According to r2SCAN+rVV10, Td-MoTe2/1L WS2 has an unrelaxed work of adhesion of 0.270 J/m2, a vertical separation d_z at the interface of 3.449 Å, a contact work function of 4.731 eV and a shift of the vacuum level caused by the 2D overlayer of 0.063 eV.

According to r2SCAN+rVV10, PtTe2/1L WSSe (Se side down) has an unrelaxed work of adhesion of 0.281 J/m2, a vertical separation d_z at the interface of 3.573 Å, a contact work function of 4.392 eV and a shift of the vacuum level caused by the 2D overlayer of 0.666 eV.